First-principles data

When YbTe (Fm-3m) is calculated with rVV10, the transverse optical phonon frequency at the Γ point is 113 cm-1. In experiments on YbTe (Fm-3m), the zone-centre TO phonon is 98 cm⁻¹ (IR).
When α-calcium fluoride is calculated with r2SCAN0, the transverse optical phonon frequency at the Γ point is 271 cm-1. In the lab, it shows a zone-centre TO phonon of 266 cm⁻¹ (fluorite, 298 K).
When α-Sn (Fd-3m) is calculated with DFT-LDA, the transverse optical phonon frequency at the Γ point is 185 cm-1 and the longitudinal optical phonon frequency at the Γ point is 185 cm-1. As measured, it has a zone-centre TO phonon of 200 cm⁻¹ (diamond, k = 0) and a zone-centre LO phonon of 6 THz (α (diamond type)).
We ran r2SCAN+rVV10 on rock-salt KCl (Fm-3m) and found that its transverse optical phonon frequency at the Γ point is 155 cm-1. As measured, KCl (Fm-3m) has a zone-centre TO phonon of 144 cm⁻¹ (298 K, infrared absorption).
When chalcopyrite silver thiogallate is calculated with r2SCAN0 (remark: the highest polar mode's), the transverse optical phonon frequency at the Γ point is 375 cm-1.
We ran DFT (PBEsol) on rock-salt quicklime and found that its transverse optical phonon frequency at the Γ point is 273 cm-1. Experimentally, it has a zone-centre TO phonon of 295 cm⁻¹.
When thallium(I) chloride (Pm-3m) is calculated with DFT (PBEsol), the transverse optical phonon frequency at the Γ point is 50.2 cm-1. In the lab, it shows a zone-centre TO phonon of 63.7 cm⁻¹ (single crystal, 298 K).
We ran r2SCAN+D4 on Cu2CoSnS4 (I-42m) (remark: the highest polar mode's) and found that its transverse optical phonon frequency at the Γ point is 350 cm-1.
When orthorhombic palladium diselenide is calculated with HSE06+D3 (remark: the highest polar mode's), the transverse optical phonon frequency at the Γ point is 273 cm-1.
When rock-salt BaO (Fm-3m) is calculated with r2SCAN+D3, the transverse optical phonon frequency at the Γ point is 110 cm-1. In the lab, BaO (Fm-3m) shows a zone-centre TO phonon of 132 cm⁻¹ (cubic).
When scheelite-type calcium molybdate is calculated with PBE+U (remark: the highest polar mode's), the transverse optical phonon frequency at the Γ point is 773 cm-1.
We ran r2SCAN meta-GGA on wulfenite (lead(II) molybdate) (I4_1/a) (remark: the highest polar mode's) and found that its transverse optical phonon frequency at the Γ point is 769 cm-1.
We ran DFT (PBEsol) on CrO6Sc3 (R-3) (remark: the highest polar mode's) and found that its transverse optical phonon frequency at the Γ point is 616 cm-1.
When rock-salt BaSe (Fm-3m) is calculated with r2SCAN+D3, the transverse optical phonon frequency at the Γ point is 110 cm-1. Experimentally, BaSe (Fm-3m) has a zone-centre TO phonon of 100 cm⁻¹.
When CsCl-type TlI (Pm-3m) is calculated with BEEF-vdW (remark: too near zero to be told from an imaginary frequency), the transverse optical phonon frequency at the Γ point is 19.8 cm-1. As measured, it has a zone-centre TO phonon of 52 cm⁻¹ (CsCl type).
We ran DFT-LDA on β-silver(I) molybdate (remark: the highest polar mode's) and found that its transverse optical phonon frequency at the Γ point is 782 cm-1.